Calculated properties

| Crystal | Space group | Case | Method | Remark | Result |
|---|---|---|---|---|---|
| bare TiN(100) | - | reaction [C5H7O2]* + Hf(NMe2)4 → NMe2* + [C5H7O2]Hf(NMe2)3* (Hf(NMe2)4 = tetrakis(dimethylamido)hafnium) at a full inhibitor layer of acetylacetone (enol) (bound by Hacac → C5H7O2* + ½ H2; 3.4 per nm²), 1.78 nm² cell, gas at 10 Pa | transition-state theory on optB88-vdW//r2SCAN+rVV10 | not checked against measurements; from a constrained structure, not a true saddle; its electronic state is in doubt; with estimated vibrations | Arrhenius activation energy at 250 °C, relative to the adsorbed state 3.68 eV; log k (base 10, k in s⁻¹) for the surface reaction from the adsorbed state at 250 °C -27.7 |
| InGaZnO4 with an amorphous structure | - | O atom (bonded to 2 In and 2 Ga; 2.96 Å from the defect) at an O vacancy (charge 0; the missing O was bonded to 1 In, 1 Ga and 1 Zn; nearest metals Ga at 1.8 Å, In at 2.1 Å, Zn at 2.4 Å, Ga at 2.8 Å and Ga at 3.2 Å) | r2SCAN meta-GGA | not checked against measurements; a learned potential made the glass; it may ionize in a larger cell; with the core hole its sign may differ | O 1s binding energy shift in the initial-state approximation, relative to the O mean in the pristine film 0.51 eV; O 1s binding energy shift in the initial-state approximation, relative to the same atom without the defect -0.11 eV |
| TiSi2 (titanium silicide) | Fddd | Ir_Ti, a < b < c axis setting | RPBE + defect scattering theory | not checked against measurements | isotropic average of the dilute-limit defect resistivity per at.% 29.0 μΩ cm per at.% |
| wet chemical oxidation of the Si-Si bond of Si(SiH3)F2-SiH3 (Si cluster model) with aqueous Br2 | - | +3 explicit H2O, 1 M etchant, 1-step oxidation | ωB97M-V/SMD//B3LYP-D4 | this method missed its lab check | ΔG‡ at 25 °C (maximum rise in G from the reactants or any prior minimum) 76.9 kJ mol⁻¹; common logarithm of the transition-state theory (TST) rate per bond per second in 1 molar etchant at 25 °C -0.7; Eyring log(k2/M⁻¹ s⁻¹) per bond at 25 °C and infinite dilution -0.7 |
| diamond cubic Si | Fd-3m | Au_Si, -1 charge state, excluding phonon scattering by free carriers | HSE06 (partly with r2SCAN force constants) + T-matrix and Boltzmann transport | the same calculation in r2SCAN missed its lab check on dopants that give free carriers; rough, as it's largely extrapolated to long waves; rough, as its electronic state depends on the k-points; the force constants are rough | κ_lat(300 K) at a defect concentration of 1×10²¹ cm⁻³ 11.8 W m⁻¹ K⁻¹ |
| clean (111) surface of copper | - | F atom (bonded to C; one of 3 alike) of intact adsorbed CF3COOH, adsorption density 1.14 nm⁻² | r2SCAN ΔSCF on r2SCAN+rVV10 geometries | not checked against measurements; the hole is probably overscreened in this small cell; a charge-transfer final state, so the main line may lie higher | F 1s binding energy shift relative to F bonded to C in gas-phase CF3COOH (work function of the adsorbate-free surface added) -1.31 eV; core-hole screening part of the F 1s CLS relative to F bonded to C in an isolated CF3COOH molecule, with the pre-adsorption surface work function added to the binding energy -1.63 eV |
| a-SiO2 (4.1 Si-CH3/nm²) | - | reacted benzaldehyde (turned into C8H9O (with CH3 from the slab, on Si)), adsorption density 0.69 nm⁻² | r2SCAN on r2SCAN+rVV10 geometries | one small patch, and a learned potential made the glass; other products may be lower | adsorbate-induced vacuum level shift relative to the adsorbate-free surface 0.21 eV |
| a free-standing (011) film of 8 cation layers cut from polar orthorhombic (Pca21) HfO2 | - | polar axis c, with 1 × (OH⁻ added on the positive face and H⁺ added on the negative face) per 37 Å² cell | r2SCAN+rVV10 | not checked against measurements | cation sublattice layer spacing L7–L8 (L1 at the positive face of the polarization P) 1.603 Å |
| neutral Cu atom interacting with a neutral Pt atom in vacuum | - | lowest-energy state found, zero impact parameter, as a function of c.m. collision energy | scalar-relativistic CCSD(T) | not checked against measurements; lacks spin-orbit coupling, which matters here | distance of closest approach at 1 eV 1.793 Å; distance of closest approach at 3 eV 1.711 Å; distance of closest approach at 10 eV 1.553 Å; distance of closest approach at 100 eV 1.102 Å |
| α-Al2O3 | R-3c | C_O–C_Al, charge +3, C1 symmetry, atom: the defect's C with the longer distance to its nearest O, with 2 O, 1 C and 1 Al as neighbours | r2SCAN meta-GGA | the structure may be metastable in r2SCAN | highest local vibrational mode (LVM) frequency with only this atom allowed to move 986 cm-1; single-atom vibrational frequency along the axis of intermediate stiffness with all other atoms frozen 819 cm-1; Einstein-oscillator wavenumber ν̃_E for one atom vibrating along its axis of smallest force constant in an otherwise rigid lattice 681 cm-1 |
| non-crystalline In–Ga–Zn oxide with [In]:[Ga]:[Zn] = 1:2:1 | - | Ga atom (bonded to 4 O at 1.78 to 1.94 Å), undefected host, quenched structure no. 1 | LAK on r2SCAN geometries | such values missed their lab check; a learned potential made the glass | gallium-71 quadrupolar coupling C_Q 22.7 MHz |
| Al(C2H5)2(acac)* → Al(C2H5)2* + acac* on CoAl(110) (Al/Co termination) | - | acac: acetylacetonate | RPBE//rev-vdW-DF2 | the program warned about an electronic state; DFT didn't follow the whole path; the reactant is unbound in this method, so this means little | reaction barrier measured from the adsorbed reactant 0.96 eV |
| a-Si3N4 surface bearing 4.3 NH2 groups and 4.3 NH groups per nm² | - | reaction N-H* + Mo(NtBu)2(NMe2)2 → N-Mo(NtBu)2(NMe2)* + HNMe2 (Mo(NtBu)2(NMe2)2 = bis(tert-butylimido)bis(dimethylamido)molybdenum) at a full inhibitor layer of butanal (bound by butanal → C4H8O*; 0.9 per nm²), 1.16 nm² of surface per supercell | ωB97M-V//r2SCAN+rVV10 | not checked against measurements; its edge-sharing tetrahedra may be unusually reactive; one patch of a glass that a learned potential made; the slab has a lower form | ΔE‡ relative to the separated reactants -0.37 eV; inhibitor-induced shift in transition-state energy (inhibited minus uninhibited surface, each at its best site) 0.05 eV; reaction energy from the separated reactants to the adsorbed products -1.34 eV; reaction energy from the separated reactants to the separated products -0.87 eV |
| non-crystalline In–Ga–Zn oxide with [In]:[Ga]:[Zn] = 1:3:2 | - | O atom (bonded to 3 Ga and 1 Zn at 1.93 to 2.09 Å), undefected host, quenched structure no. 2 | LAK on r2SCAN geometries | such values missed their lab check; a learned potential made the glass; the sign means little, as η is near 1 | ¹⁷O QCC (C_Q) 1.64 MHz |
| HF attack on Si(OH)3-OH in water with cleavage of the Si-O bond | - | plus 2 explicit H2O, etchant conc. 1 M, proceeding associatively | ωB97M-V/SMD//B3LYP-D4 | this method missed its lab check | gas-phase electronic component of the free-energy barrier at 25 °C -13.6 kJ mol⁻¹; continuum solvation contribution to the Gibbs energy of activation at 25 °C 15.3 kJ mol⁻¹; zero-point energy contribution to the Gibbs free energy of activation at 25 °C 11.4 kJ mol⁻¹; thermal enthalpy contribution to the Gibbs free energy of activation at 25 °C -4.6 kJ mol⁻¹; entropic barrier −TΔS‡ at 25 °C 57.1 kJ mol⁻¹ |
| beta-Ga2O3 | C2/m | Te_O, O site with 3 Ga ligands, mean bond length 1.91 Å, net spin moment 1 μB when the charge is +1 and 0 μB when it is 0 | r2SCAN meta-GGA | one charge is never the lowest (negative U); such energies were too low in their lab check | photon energy of vertical emission on electron capture at charge +1, if radiative 0.67 eV; E_opt (vertical), electron photoionization to the conduction band from charge 0 2.53 eV |